First-principles data

With r²SCAN, we obtain for Ca<sub>2</sub>InAlO<sub>5</sub> (Cmc2<sub>1</sub>, orthorhombic) a square of the largest thickness-shear coupling factor k of 5.4 %, a highest transverse thin-film piezoelectric coefficient e<sub>31</sub>,f of 0.84 C m⁻² and a largest energy harvesting figure of merit e<sub>31</sub>,f²/ε of 5.3 GPa.